{"formula": "pristine Ru(0001)", "case": "band of the C-C stretch of CH bonded to two C and Ru (mixed with the bend of CH bonded to two C and two Ru; the 4th highest in wavenumber of 4 such; one mode per cell) at the reacting site after the step RuCp2 → C10H9Ru* + H* (RuCp2 dissociates at a C-H bond of a ring), supercell cross-section 1.0 nm²", "xc": "rev-vdW-DF2", "remark": "the product may have lower forms", "mean length of the bonds involved in the stretch [Å]": 1.433}
{"formula": "a-SiO2 with 4.1 surface OH sites per nm²", "case": "band of the Si-O stretch of OH bonded to Si (mixed with the motion of the slab's own bonds; 4 modes per cell) at the reacting site before the step O-H* + SiMe3(OMe) → O-SiMe2(OMe)* + CH4, supercell cross-section 1.5 nm²", "xc": "PBEsol", "remark": "one small patch, and a learned potential made the glass", "mean length of the bonds involved in the stretch [Å]": 1.627}
{"formula": "a-HfO2 with 6.7 surface OH sites per nm²", "case": "band of the O-H stretch of OH bonded to two Hf (the higher in wavenumber of 2 such; one mode per cell) at the reacting site before the step O-H* + O-HfCl3* → (O)2HfCl2* + HCl (earlier: HfCl4 binds at O-H and loses Cl as HCl), supercell cross-section 1.2 nm²", "xc": "rev-vdW-DF2", "remark": "one small patch, and a learned potential made the glass", "mean length of the bonds involved in the stretch [Å]": 0.973}
{"formula": "β-Si3N4(0001) with NH2 and NH coverages of 6.0 and 6.0 nm⁻²", "case": "band of the symmetric C-H stretch of CH3 bonded to N (3 modes per cell) at the reacting site before the step N-Hf(NH2)(NMe2)2* + NH3 → N-Hf(NH2)2(NMe2)* + HNMe2 (earlier: Hf(NMe2)4 binds at N-H and loses NMe2 as HNMe2, then NH3 replaces the grafted group's NMe2 with NH2, releasing HNMe2), supercell cross-section 1.5 nm²", "xc": "rev-vdW-DF2", "mean length of the bonds involved in the stretch [Å]": 1.113}